trigonal ZnAg2SiSe4 (P-3m1, #164); PBE+D3(BJ); density: 5.831 g/cm³; mean distance to the nearest neighbour: 2.480 Å; lattice constant a: 3.636 Å; lattice constant c: 15.55 Å; mean distance from the Se site to its first shell of neighbours: 2.518 Å
cubic lanthanum hexaboride (Pm-3m, #221); PBEsol; density: 4.800 g/cm³; mean distance to the nearest neighbour: 1.847 Å; lattice constant a: 4.131 Å; mean distance from the La site to its 24 nearest neighbours: 3.035 Å; vs measured: density = 4.76 g/cm³ (cubic, 298 K), a = 4.157 Å (cubic)
TaNb2C3 (P-3m1); PBE; density: 9.931 g/cm³; mean distance to the nearest neighbour: 2.233 Å; lattice constant a: 3.165 Å; lattice constant c: 7.762 Å; mean distance from the C site to its 6 nearest neighbours: 2.239 Å
cubic vanadium nitride (Fm-3m, #225); LDA; density: 6.527 g/cm³; mean distance to the nearest neighbour: 2.022 Å; lattice constant a: 4.043 Å; mean distance from the N site to its 6 nearest neighbours: 2.022 Å; vs measured: density = 6.102 g/cm³ (B1 rock-salt, calculated from X-ray lattice constant), a = 4.13 Å (NaCl type)